First-principles data

Crystal, Symmetry, System, Theory, Remark, Result
sodium thallide, "Cmcm, orthorhombic", "r2SCAN structure, axes c < b < a", r²SCAN + Boltzmann transport with a constant mean free path, "this method missed its lab check; a component's sign depends on the scattering that is assumed; the bands' parts of the mean Hall coefficient nearly cancel, so unequal scattering could change even its sign; so anisotropic that a polycrystal's value can lie far from the mean", ordinary weak-field Hall coefficient at 295 K (negative if electron-like) (field along a) 1.10 ×10⁻¹⁰ m³/C; ordinary weak-field Hall coefficient at 295 K (negative if electron-like) (field along b) -4.69 ×10⁻¹⁰ m³/C; ordinary weak-field Hall coefficient at 295 K (negative if electron-like) (field along c) 1.27 ×10⁻¹⁰ m³/C; ordinary weak-field Hall coefficient at 295 K (negative if electron-like) (averaged over directions) -0.773 ×10⁻¹⁰ m³/C
Zr5ZnSb3, "P6_3/mcm, hexagonal", r2SCAN structure, HSE06 + Boltzmann transport with a constant mean free path, the same calculation in r2SCAN missed its lab check, ordinary weak-field Hall coefficient at 295 K (negative if electron-like) (field along a) 9.95 ×10⁻¹⁰ m³/C; ordinary weak-field Hall coefficient at 295 K (negative if electron-like) (field along c) -22.8 ×10⁻¹⁰ m³/C; ordinary weak-field Hall coefficient at 295 K (negative if electron-like) (averaged over directions) -0.976 ×10⁻¹⁰ m³/C